DFT results

Compound  Case  Functional  Remark  Quadrupole coupling C_Q of ¹⁷O [MHz]  Field-gradient asymmetry η
amorphous InGaZnO4 (a-InGaZnO4)  O atom (bonded to 2 In, 1 Ga and 1 Zn; 2.99 Å from the defect) at an O vacancy (charge 0; the missing O was bonded to 3 In and 1 Zn; nearest metals Zn at 1.6 Å, In at 2.0 Å, In at 2.3 Å, In at 2.5 Å and Zn at 3.0 Å)  r2SCAN meta-GGA  such values missed their lab check; a learned potential made the glass  1.95  0.30